Calculated properties

With mBEEF, we obtain for a neutral P-on-Ga antisite (site 2 of 2) in Ga3AlP2As2 (space group Cmm2) (32-atom cell, from the pure elements) (remark: doubtful: it includes the strain energy of another functional's geometry) a ΔEf of 3.1 eV.
With rev-vdW-DF2, we obtain for neutral W on the Mo site (next to 6 Se) in ordered W0.25Mo0.75Se1.75Te0.25 (space group #6) (24-atom supercell, referenced to the pure elements) (remark: doubtful: it includes the strain energy of another functional's geometry) a ΔEf of 0.4 eV.
Calculations on a neutral Te-on-Na antisite in Rb5NaO2Te (space group P4/mmm) (36-atom cell, from the pure elements) with r2SCAN yield a ΔEf of -0.5 eV.
Calculations on a neutral Ga vacancy in MgPd2Ga (space group P4/mmm) (32-atom cell, from the pure elements) with BEEF-vdW (remark: doubtful: it includes the strain energy of another functional's geometry) yield a ΔEf of 1.5 eV.
With r²SCAN+SOC, we obtain for the neutral Cu vacancy in YPt2Cu (space group #123) (32-atom supercell, referenced to the pure elements) (remark: doubtful: it includes the strain energy of another functional's geometry) a ΔEf of 0.8 eV.
Calculations on a neutral O vacancy (5-fold site) in Na4TcO5 (space group I4) (30-atom cell, from the pure elements) with MACE-MPA-0 (machine-learned potential) yield a ΔEf of 3.7 eV.
Calculations on neutral Mg on the La site in MgLaRh4 (space group #216) (24-atom supercell, referenced to the pure elements) with r2SCAN yield a ΔEf of 1.3 eV.
With PET-OMAD-S (machine-learned potential), we obtain for the neutral As vacancy (site 1 of 2) in ordered Sc2AsSe0.5S0.5 (space group #10) (32-atom supercell, referenced to the pure elements) a ΔEf of 3.6 eV.